Computed values

Formula & Space group & System & Method & Remark & Result \\
\hline
NiPSe3 & C2/m & +1.2% biaxial strain in the (001) plane & LDA & not the ground state & net magnetic moment μ 0.15 Bohr magnetons per atom \\
SO$_{3}$ & P2$_{1}$/c & - & HSE06+D3(BJ) & - & theoretical VBM–CBM gap 7.78 eV \\
Rb$_{2}$AsPS$_{4}$ & P1 & - & HSE06 & - & volume per atom 32.5 Å³ per atom \\
Sr$_{2}$AuO$_{4}$ & I4/mmm & - & r2SCAN+rVV10 & - & volume per atom 14.6 Å³ per atom \\
V$_{2}$Ga & I4/mmm & - & PBEsol & without LO-TO splitting & highest optical phonon frequency at Γ 269 cm^-1 \\
PtZnIn & F$\bar{4}$3m & - & PBEsol & doubtful: two programs disagree under PBEsol & electron-phonon interaction constant lambda 0.421 \\
Li3AgAu2At6 & P31m & - & PET-MAD-S 1.6 (machine-learned potential) & - & E$_{f}$ -0.65 eV per atom \\
HgO & P3$_{2}$21 & - & BLYP+D3(BJ) & - & lowest optical-branch frequency at the BZ center (negative for an imaginary mode) 37.53 cm^-1 \\
AgSc$_{2}$AsSe$_{2}$ & I$\bar{4}$m2 & - & r2SCAN & - & effective mass of electrons 1.16 m0 \\
MoPt$_{2}$ & Immm & +1.6% biaxial strain in the (100) plane & r2SCAN & without LO-TO splitting & highest optical phonon frequency at Γ 166 cm^-1 \\
HfAu$_{2}$Cu & P4/mmm & - & HSE06 & - & DOS within ~0.2 eV of E$_{F}$ 0.566 states/eV per atom; average Fermi velocity 5.388 10⁵ m/s \\
SnGe$_{5}$S$_{2}$Te$_{4}$ & Cm & -2% uniaxial strain along [100] & GLLB-SC & doubtful: the cells may differ in a second way, such as a distortion that only some of them made, so their differences needn't come from the stated change & theoretical minimum vertical band gap 0.517 eV \\
SrInAlTeSe$_{3}$ & Aem2 & - & HSE06 & doubtful: it includes the strain energy of another functional's geometry & mixing energy relative to SrInAlTe$_{4}$ and SrInAlSe$_{4}$ in the P4/nbm structure 14.05 meV/atom \\
NaGaGeSe$_{2}$S$_{2}$ & C2 & - & vdW-DF3-opt2 & - & E$_{f}$ -0.69 eV per atom \\
elpasolite Cs$_{2}$NaLuBr$_{6}$ & - & - & PBEsol & - & effective mass of electrons 0.30 m0 \\
BaPtSO$_{6}$ & P312 & - & PET-OMat-S (machine-learned potential) & without LO-TO splitting & highest optical phonon frequency at Γ 701 cm^-1 \\